DFT results

## CuZnF5 [C2/m]
PBEsol results
mean distance between the zinc site and the 6 closest atoms: 2.097 Å

## Zn$_{4}$AtI$_{7}$ [Cm]
r²SCAN+rVV10 results
mean distance between the zinc site and the 6 closest atoms: 2.849 Å

## ordered Mg$_{0.5}$Zn$_{0.5}$SnTe$_{2}$ [P2/m]
r2SCAN results
mean distance between the zinc site and the 6 closest atoms: 2.944 Å

## Pb2ZnSnSe2S2 [Pm]
PBEsol results
mean distance between the zinc site and the 6 closest atoms: 2.813 Å

## SnZnSSe [P2/m]
r2SCAN results
mean distance between the zinc site and the 6 closest atoms: 2.661 Å

## Zn$_{3}$SeTe$_{2}$ [C2/c]
r2SCAN results
mean distance between the zinc site and the 6 closest atoms: 2.838 Å

## Zn3V2O8 [C2/m]
HSE06 results
mean distance between the zinc site and the 6 closest atoms: 2.285 Å

## H4ZnO2F2 [C2/m]
r²SCAN+rVV10 results
mean distance between the zinc site and the 6 closest atoms: 2.054 Å

## BaSrZnLaTe$_{4}$ [P2/m]
r2SCAN results
mean distance between the zinc site and the 6 closest atoms: 3.105 Å